Compound  Space group  Functional  d ln μ/d ln V of the magnetic moment μ  Bulk modulus under hydrostatic loading [GPa]
VPd3Au2  Cmmm  r2SCAN  1.19  168
Ta2NbFe3  P4/mmm  r2SCAN  2.72  199
Sr2NiRh4As3  P-4m2  r2SCAN  2.01  126
Co13Ga3  Amm2  r2SCAN  0.51  185